[Ga(C$_{3}$H$_{4}$N$_{2}$)$_{3}$(H$_{2}$O)$_{3}$]³⁺(aq) (octahedral, singlet, ligand bound by 3 ring N, protonated at ring N ×3; ligand, in any protonation state: imidazole) was studied in B3LYP-D4/C-PCM with 12 explicit outer waters, where its average Ga–N bond distance to the ligand ring equals 2.040 Å, its mean Ga–O(H2O) bond length equals 2.026 Å, its number of H-bonds donated by the solute to the outer waters equals 8 and its count of accepted hydrogen bonds from outer-sphere water equals 0.00.